Calculated properties

Q: What does ωB97M-V/C-PCM//B3LYP-D4 give for the oxidation of the Ge-H bond in the SiGe cluster model Ge(SiH3)F2-H by aqueous peracetic acid (3 further explicit waters, etchant at 1 mol/L, multistep oxidation) (remark: this method missed its lab check; the change with temperature is unreliable; probably too high, as this functional overestimates saddles with a long O-O bond; ωB97M-V's barriers for Ge and SiGe are far above those from measured etch rates)?
A: The log10 of the Eyring rate constant per bond (s⁻¹) at 80 °C and 1 M etchant is -8.9.

Task: estimate the PBE0-D3(BJ)/SMD//B3LYP-D4 result for F⁻-induced Si–C bond rupture in Si(CH2SiH3)F2-CH2SiH3 (a molecular model of SiC or SiCO) in aqueous media (3 further explicit waters, etchant at 1 mol/L, associative path) (remark: this method missed its lab check; the change with temperature is unreliable; B3LYP-D4 and ωB97M-V disagree, so the saddle may be misplaced).
Answer: log10 of the Eyring rate constant per bond (s⁻¹) at 80 °C and 1 M etchant -13.6